{"formula": "BaCaNb2O6", "sg": "P4/mmm", "xc": "LAK", "calculated band gap [eV]": 0.00}
{"formula": "In2SbAs", "sg": "P3m1, No. 156", "xc": "DFT (PBE)", "density [g/cm³]": 5.361, "mean distance to the nearest neighbour [Å]": 2.745, "lattice constant a [Å]": 4.528, "lattice constant c [Å]": 14.87, "mean distance from the Sb site to its 4 nearest neighbours [Å]": 2.834}